First-principles data

- tetragonal MnRhTaO6 (No. 102): r2SCAN+U hole effective mass in the ab plane 3.7 m0, hole mass parallel to the c-axis 30 m0
- monoclinic ZrTiIr2As2 (No. 6): DFT-r2SCAN hole eff. mass (7° from a) 0.60 m0, b-axis hole effective mass 0.66 m0, mh at 7° to the (001) plane normal 0.68 m0